Calculated properties

With r2SCAN meta-GGA, we obtain for the (10-10) surface of Sc2AuAl3 (space group P63/mmc) (4.6 Å film) a mean distance to the nearest neighbour of 2.756 Å, a distance between the film's outermost nuclei of 3.574 Å and a shortest distance between two atoms of 2.563 Å.